{"compound": "Y4RuIr", "space_group": "C2/c", "system": "neutral point defect Va(Y) (4-fold site), supercell of 24 atoms", "method": "BEEF-vdW", "DOS within ~0.4 eV of EF [states/eV per atom]": 0.759}
{"compound": "Hf4ZrS9Te", "space_group": "P3m1", "system": "neutral point defect Va(S) (site 5 of 9), supercell of 45 atoms", "method": "rVV10", "DOS within ~0.4 eV of EF [states/eV per atom]": 0.320}
{"compound": "Ti4N2PSb", "space_group": "P-6m2", "system": "point defect O(P), 1 out of 4", "method": "PBEsol", "DOS within ~0.4 eV of EF [states/eV per atom]": 0.566}
{"compound": "Ca3HfPd4", "space_group": "P4/mmm", "method": "HSE06", "remark": "doubtful", "DOS within ~0.4 eV of EF [states/eV per atom]": 0.413}
{"compound": "Ta2Nb5", "space_group": "C2/m", "system": "neutral Nb vacancy (next to 5 Nb and 3 Ta), 28-atom cell", "method": "HSE06", "DOS within ~0.4 eV of EF [states/eV per atom]": 1.032}
{"compound": "BaMg2Ag4Zn", "space_group": "R-3m", "system": "neutral Ag vacancy (4-fold site), 32-atom cell", "method": "HSE06", "DOS within ~0.4 eV of EF [states/eV per atom]": 0.377}
{"compound": "ordered Ge0.5Si3.5C", "space_group": "R3m", "system": "neutral point defect Va(C) (next to 3 Ge and 1 Si), supercell of 30 atoms", "method": "TM", "DOS within ~0.4 eV of EF [states/eV per atom]": 0.174}
{"compound": "CaMg2Bi2", "space_group": "Fmmm", "method": "PBEsol+D3", "DOS within ~0.4 eV of EF [states/eV per atom]": 0.153}
{"compound": "HfTi4S4Se6", "space_group": "P3m1", "method": "HSE06+D3(BJ)", "DOS within ~0.4 eV of EF [states/eV per atom]": 0.166, "shear modulus (VRH average) [GPa]": 36.51, "isotropic Young's modulus in the Voigt–Reuss–Hill (VRH) scheme [GPa]": 87.01, "C11 [GPa]": 142.6, "C12 [GPa]": 27.01, "C13 [GPa]": 13.49}
{"compound": "CuMn2Ge2", "space_group": "Pmma", "system": "neutral Cu interstitial, 30-atom cell", "method": "PBEsol", "DOS within ~0.4 eV of EF [states/eV per atom]": 0.599, "degree of spin polarisation around EF [%]": -10.74, "total spin magnetic moment of the cell [μ_B]": 20.2, "max. atomic spin moment ms [μ_B]": 1.956}
{"compound": "ScZnVO4", "space_group": "Imma", "method": "r2SCAN", "DOS within ~0.4 eV of EF [states/eV per atom]": 0.251, "degree of spin polarisation around EF [%]": 100, "max. atomic spin moment ms [μ_B]": 1.622}
{"compound": "ScAg8Zn4", "space_group": "C2/m", "system": "neutral point defect Zn(Ag) (14-fold site), supercell of 26 atoms", "method": "PBEsol", "DOS within ~0.4 eV of EF [states/eV per atom]": 0.432}
{"compound": "Y4Ni2AlGa", "space_group": "P4/mmm", "method": "r2SCAN", "DOS within ~0.4 eV of EF [states/eV per atom]": 0.586, "mixing energy relative to Y2NiGa and Y2NiAl in the P4/mmm structure [meV/atom]": 6.055}
{"compound": "Sr2Fe2OS2F2", "space_group": "I4/mmm", "system": "neutral point defect Va(S), supercell of 36 atoms", "method": "r2SCAN", "DOS within ~0.4 eV of EF [states/eV per atom]": 0.235, "degree of spin polarisation around EF [%]": -57.47, "max. atomic spin moment ms [μ_B]": 3.410}
{"compound": "Nb6MnAl", "space_group": "Pm-3", "method": "r2SCAN", "DOS within ~0.4 eV of EF [states/eV per atom]": 0.682}
{"compound": "Pt13Ag3", "space_group": "P-6m2", "method": "HSE06", "DOS within ~0.4 eV of EF [states/eV per atom]": 0.719}